DFT (PBE) predicts that Co2PBr (P-6m2) (biaxially strained by -0.5% in the (0001) plane) (remark: without LO-TO splitting) has an ω_max(Γ) of 407 cm-1.